Compound & Space group & Case & Theory & Density of states within about 0.2 eV of the Fermi level [states/eV per atom] & Mean Fermi velocity [10⁵ m/s] \\
\hline
AlAg & R$\bar{3}$m, rhombohedral & same cell size and shape as AlCu & DFT-PBE & 0.301 & 8.997 \\